HSE06 hybrid DFT predicts that Na2LiCdBr5 (Cmc2_1) has a theoretical minimum vertical gap between the valence and conduction bands of 4.27 eV and a theoretical band gap in the presence of spin-orbit coupling of 4.05 eV.